At the level of a mean-field microkinetic model on rev-vdW-DF2 (worse than guessing on published processes), two-step thermal ALD of Cu on Cu(111), with a [CuI]3 dose followed by a HCHO dose (doses: 10 Pa for 2 s then 100 Pa for 10 s, with 5 s purges) (remark: this model missed its lab check; growth may be false or begin too cold, as the functionals may put it too far downhill; by-products leave only because the model's crowding weakens their binding; unlimited, CVD-like growth from an endless supply of gas) shows a net Cu growth per cycle (400 °C) of 3.0 atoms/nm².